r2SCAN+rVV10 predicts that Ni(001) on β-YF3-type YF$_3$(001) has a spacing of 1.88 Å.
DFT-r2SCAN predicts that largely disordered Be$_3$Ta in contact with a-HfO$_2$, with 2 interfacial O atoms per nm² (remark: a learned potential made the glass; this method failed its lab check) has an effective work function of 3.817 eV.
r2SCAN+rVV10 predicts that Ga(111) [Cmce] on InSe(0001) [R3m] (remark: this method failed a lab check: work of separation) has a work of separation of 0.34 J/m².
r2SCAN+rVV10 with HSE06 band edges gives Cu$_2$CdSiS$_4$(110) [Pmn2$_1$] with a Zr(10$\bar{1}$0) [P6$_3$/mmc] overlayer (remark: this method failed a lab check: a barrier's change between two metals on one substrate) an electron barrier of 0.68 eV and a hole barrier of 1.68 eV.